* Na2CdSn (P6_3/mmc), r2SCAN-relaxed structure: r2SCAN meta-GGA (remark: its Fermi surface is small, so slight doping could change this greatly) ρ₀λ product along a (constant mean free path approximation) 190 ×10⁻¹⁶ Ω m², ρ₀λ product along c (constant mean free path approximation) 811 ×10⁻¹⁶ Ω m², ρλ product (constant mean free path, from the direction-averaged conductivity) 255 ×10⁻¹⁶ Ω m²
* amorphous In-Zn oxide (In:Zn = 2:1), O atom (bonded to 4 In; 2.71 Å from the defect) at an O vacancy holding one H (charge +1; as H on metal; the missing O was bonded to 4 In; nearest metals In at 2.1 Å, In at 2.2 Å, In at 2.6 Å, In at 3.0 Å and In at 3.5 Å): LAK on r²SCAN geometries (remark: such values missed their lab check; a learned potential made the glass) C_Q (e²qQ/h) of ¹⁷O -2.04 MHz
* a-InGaZnO (In:Ga:Zn = 4:2:3), O atom (of a hydroxyl; neighbours In at 2.13 Å (which has 5 O), Zn at 2.16 Å (4 O), In at 2.22 Å (5 O); H at 0.976 Å; 0.98 Å from the defect) at interstitial H (charge +1; as a hydroxyl; nearest metals In at 2.6 Å, In at 2.7 Å, Zn at 2.9 Å, In at 3.2 Å and In at 3.3 Å): LAK ΔSCF on r²SCAN geometries (remark: a learned potential made the glass; without the cell's charged background, about 0.2 eV higher per unit of positive charge) O 1s core-level binding energy shift relative to the O average in the defect-free film 1.97 eV
* Mg-doped tetragonal (P42/nmc) HfO2 with Mg on 3.12% of cation sites and compensating vacancies on 1.56% of O sites, in-plane lattice fixed to the polar phase's (001) plane at -2% biaxial strain, most stable orientation of this phase, one Hf31MgO63 special quasirandom structure: r2SCAN meta-GGA (remark: the same calculation in r2SCAN+rVV10 missed its lab check; the tetragonal cell is distorted, and is tetragonal only on average; the cell is held, and may deform if free; functionals disagree widely) average clamped static dielectric constant 28.6, static εr normal to the film (constant strain, C4 axis along the film normal) 17.8, minimum principal static dielectric constant (clamped, constant strain) 17.8, intermediate principal static κ at fixed strain 28.1, largest principal static dielectric constant at fixed strain 39.8
* the reaction SiF2CH3* → SiFCH3* + F* on Si-terminated TaSi2(10-12): harmonic transition-state theory on optB88-vdW//rev-vdW-DF2 (remark: the same calculation in rev-vdW-DF2 missed its lab check on barriers; the saddle has no imaginary mode on a rigid slab) 200 °C forward rate constant, log10(k/s⁻¹) 9.5, 300 °C forward rate constant, log10(k/s⁻¹) 10.1, 400 °C forward rate constant, log10(k/s⁻¹) 10.6
* hydroxylated m-ZrO2(-111) slab carrying 4.5 bridging OH per nm², reaction O-H* + MoO2Cl2 → O-MoO2Cl* + HCl, surface cell area 1.33 nm²: optB88-vdW//r²SCAN+rVV10 (remark: r2SCAN+rVV10 missed its lab check on barriers; a higher saddle may lie on the way; the saddle covers only part of the step) apparent barrier (transition state vs. separated reactants) -1.86 eV
* amorphous In-Ga-Zn oxide (In:Ga:Zn = 3:1:1), In atom (bonded to 5 O; to 6 O without the defect; 2.84 Å from the defect) at interstitial H (charge -1; as a hydroxyl; nearest metals Zn at 2.5 Å, Ga at 2.5 Å, Zn at 2.5 Å, In at 2.6 Å and In at 2.8 Å): r2SCAN meta-GGA (remark: not checked against measurements; a learned potential made the glass; it may ionize in a larger cell; metals trap two of the electrons, and in HSE06 such forms are almost never as stable as charge +1; includes a lasting rearrangement of the glass; without the cell's charged background, about 0.2 eV higher per unit of positive charge; with the core hole its sign may differ) initial-state chemical shift of the In 1s binding energy from its mean in the defect-free film 0.33 eV, initial-state contribution to the In 1s binding energy shift, referenced to the same atom with no defect present 0.26 eV
* tetragonal Hf0.5Zr0.5O2 in P42/nmc with non-compensating O vacancies at 3.12% of the O sites, in-plane lattice fixed to the polar phase's (111) plane at +2% biaxial strain, most stable orientation of this phase, one Hf16Zr16O62 special quasirandom structure: DFT (PBEsol) (remark: the same calculation in r2SCAN+rVV10 missed its lab check; the tetragonal cell is distorted, and is tetragonal only on average; the atoms moved further after the cell was relaxed, which leaves some stress) average clamped static dielectric constant 31.8, static κ normal to the film at fixed strain, fourfold axis about 55° off the film normal 30.0, minimum principal static dielectric constant (clamped, constant strain) 20.2, intermediate principal static κ at fixed strain 36.2, largest principal static dielectric constant at fixed strain 38.9
* PtIn2 (Fm-3m): RPBE lattice constant a 6.5376 Å; vs experiment: a = 6.35 Å (C1 (fluorite or antifluorite type))
* surface-bound MoO2(NH3)Br2 on (001)-oriented, Mo/N-terminated beta-phase Mo2N: optB88-vdW//rev-vdW-DF2 (remark: the same calculation in rev-vdW-DF2 missed its lab check) formation energy relative to Mo(s), HBr(g), NH3(g), H2O(g) and H2(g) -7.63 eV
* an isolated pair of neutral K and Mo atoms, lowest electronic state found: scalar-relativistic r²SCAN highest occupied orbital eigenvalue εH at 1.2 Å -4.39 eV, highest occupied orbital eigenvalue εH at 1.3 Å -3.65 eV, highest occupied orbital eigenvalue εH at 1.4 Å -3.12 eV, highest occupied orbital eigenvalue εH at 1.5 Å -3.01 eV, highest occupied orbital eigenvalue εH at 1.6 Å -2.87 eV, highest occupied orbital eigenvalue εH at 1.8 Å -3.04 eV
* Al(CH3)(ad) + H(ad) → Al(ad) + CH4(ad) on Al/Ni-terminated NiAl(110): harmonic transition-state theory on optB88-vdW//rev-vdW-DF2 (remark: the same calculation in rev-vdW-DF2 missed its lab check on barriers) base-10 logarithm of the per-site forward rate constant in s⁻¹ at 200 °C and unit coverages -7.2, base-10 logarithm of the per-site forward rate constant in s⁻¹ at 300 °C and unit coverages -3.7, base-10 logarithm of the per-site forward rate constant in s⁻¹ at 400 °C and unit coverages -1.3, log10(k_rev/s⁻¹) at 300 °C, per site at unit coverages 0.7
* bare Au(111), ordered monolayer of the thiol C12H10S (R-SH → RS* + ½ H2, R = biphenyl-4-yl), 3.43 molecules per nm², 1 per cell: r²SCAN+rVV10 on rev-vdW-DF2 geometries (remark: not checked against measurements; without the metal adatoms that real thiolates bind; without the herringbone reconstruction) energy change per molecule on reaction of the gas with the uncoated surface (negative if energy is released) -1.45 eV
* 4H-SiC (P63mc), Sb on Si's site, on the 2b site with 4 C neighbours at a mean 1.89 Å: DD-RSH-CAM (remark: a further charge may be stable; this method missed its lab check) highest thermodynamically stable charge state 1 e, q_min (lowest stable charge state) 0.00 e
* monoclinic hafnium oxide, complex of a Ba dopant on a Hf site and interstitial H (Ba_Hf–H_i), charge -3, C1 symmetry, local vibrational mode: the highest of 3: r2SCAN meta-GGA (remark: may depend on the cell's size and k-points) fraction of the mode's kinetic energy localized on the defect's H atom 0.97
* β-Si3N4 (P63/m), Mg on Si's site, net spin 2 μB at charge 0 and 1 μB at charge -1: r2SCAN meta-GGA (remark: depends on the cell's size; such barriers missed their lab check, and real ones can be far lower) Marcus barrier for hole capture in charge state -1 0.00 eV